Within HISS, a single N-for-O substitution in an amorphous oxide with cation composition In:Ga:Zn = 2:1:2 (at an O site originally bonded to Zn at 1.88 Å, Ga at 2.07 Å, In at 2.16 Å, In at 2.34 Å) (remark: a learned potential made the glass; not checked against measurements, and a related check on crystals missed; a single hole may be bound too weakly; one site in one model) is found to have a defect correlation energy U_eff of 0.17 eV. an interstitial O2 molecule in amorphous InGaZnO4 (at a site beside a void where it rests at charge 0 as a triplet O2 molecule, with O bonded to In at 2.63 Å, and O bonded to no metal) was studied in DFT-r2SCAN (remark: a learned potential made the glass; not checked against measurements, and a related check on crystals missed; one site in one model), where its defect correlation energy U_eff equals -0.30 eV. Within DFT-r2SCAN, an N vacancy near the interface of Si3N4 on the polar faces of Al0.25Ga0.75N (2.3 Å into the amorphous Si3N4 from interface 2, the N face, (000-1), of Al0.25Ga0.75N against Si3N4, at a site bonded to 3 Si) (remark: one site in one model; the defect moves or rebonds away from this site; a nearby site is lower; a lower state of another sort isn't counted; includes a wider rearrangement of the stack; not converged with the cell's size; the same calculation in HSE06 missed its lab check) is found to have an effective correlation energy U for defect charge q = +2 of -2.05 eV. an O vacancy near the interface of monoclinic-phase HfO2(001) on an amorphous SiO2 layer (1.7 Å into the monoclinic HfO2 from interface 2, at a site bonded to 3 Hf) was studied in DFT-HSE06 (remark: one site in one model; this method missed its lab check), where its effective correlation energy U for defect charge q = 0 equals 1.44 eV and its effective correlation energy U for defect charge q = -1 equals -0.03 eV. Within DFT-HSE06, substitutional Si at the C site near the interface between SiO2 and the polar faces of 4H-SiC (5.8 Å into the 4H-SiC from interface 2, the C face, (000-1), of 4H-SiC against SiO2, at a site bonded to 4 Si) (remark: one site in one model; this method missed its lab check) is found to have an effective correlation energy U for defect charge q = +1 of 0.57 eV. V_O near the SiO2/Si3N4 interface (2.7 Å into the amorphous SiO2 from interface 1, at a site bonded to 2 Si) was studied in DFT-r2SCAN (remark: one site in one model; the same calculation in HSE06 missed its lab check), where its effective correlation energy U for defect charge q = +1 equals 0.32 eV and its effective correlation energy U for defect charge q = 0 equals 2.56 eV. interstitial hydrogen near the interface between amorphous Al2O3 and bixbyite In2O3(001) (7.3 Å into the bixbyite In2O3 from interface 1, bonded to 1 O at charge +1, bonded to 2 In at charge -1) was studied in TASK (remark: one site in one model; its depth differs with its charge; the same calculation in HSE06 missed its lab check), where its effective correlation energy U for defect charge q = 0 equals -3.23 eV. a Si vacancy near the interface of SiO2 on Si(001) (model 3) (2.0 Å into the Si from interface 2, at a site bonded to 4 Si) was studied in TASK (remark: one site in one model; the defect moves or rebonds away from this site; includes a wider rearrangement of the stack; not converged with the cell's size; the same calculation in HSE06 missed its lab check), where its effective correlation energy U for defect charge q = 0 equals 2.68 eV and its effective correlation energy U for defect charge q = -1 equals 0.22 eV. Within HISS, N-doped amorphous In-Ga-O (one N_O, In:Ga = 1:1) (at an O site originally bonded to Ga at 1.82 Å, Ga at 2.01 Å, In at 2.16 Å, In at 2.20 Å) (remark: a learned potential made the glass; not checked against measurements, and a related check on crystals missed; a single hole may be bound too weakly; one site in one model; includes a lasting rearrangement of the glass) is found to have a defect correlation energy U_eff of -0.77 eV. Within DD-PBE0, N on O's site in amorphous In-Ga-Zn oxide (In:Ga:Zn = 3:1:1) (at an O site originally bonded to Zn at 1.91 Å, Zn at 1.94 Å, In at 2.10 Å) (remark: a learned potential made the glass; not checked against measurements, and a related check on crystals missed; a single hole may be bound too weakly; one site in one model; may include the glass's own relaxation; includes a lasting rearrangement of the glass) is found to have a defect correlation energy U_eff of 1.04 eV. Within DFT-r2SCAN, O interstitial in amorphous In-Zn-O (In:Zn = 1:2) (at a site where it rests at charge 0 as a peroxide ion, with O bonded to In at 2.18 Å, In at 2.23 Å, In at 2.32 Å, and O bonded to Zn at 2.02 Å, Zn at 2.05 Å, Zn at 2.27 Å) (remark: a learned potential made the glass; not checked against measurements, and a related check on crystals missed; a single hole may be bound too weakly; one site in one model; includes a lasting rearrangement of the glass; a lower form of another sort isn't counted) is found to have a defect correlation energy U_eff of -0.51 eV. a single N-for-O substitution in an amorphous oxide with cation composition In:Ga:Zn = 3:1:2 (at an O site originally bonded to Zn at 1.93 Å, Zn at 1.94 Å, In at 2.05 Å) was studied in DD-PBE0 (remark: a learned potential made the glass; not checked against measurements, and a related check on crystals missed; a single hole may be bound too weakly; one site in one model), where its defect correlation energy U_eff equals 0.60 eV.